DFT results

Q: What does r2SCAN give for an O atom (bonded to 3 In and 1 Zn; 3.41 Å from the defect) at an O vacancy (charge 0; the missing O was bonded to 1 In, 1 Ga and 1 Zn; nearest metals Ga at 1.4 Å, Zn at 1.8 Å, In at 2.2 Å, Zn at 3.0 Å and In at 3.5 Å) in low-density amorphous InGaZnO4 (5.24 g/cm³) (remark: such values missed their lab check; a learned potential made the glass)?
A: The ¹⁷O quadrupolar coupling constant C_Q is 3.63 MHz and the quadrupole asymmetry parameter η is 0.45.